Calculated properties

[r2SCAN meta-GGA] monoclinic manganese aluminum gallium boride (Mn6AlGa2B6) (space group C2/m) (remark: doubtful: it includes the strain energy of another functional's geometry): energy of mixing from Mn2AlB2 and Mn2GaB2 in the Cmmm structure = 16.55 meV/atom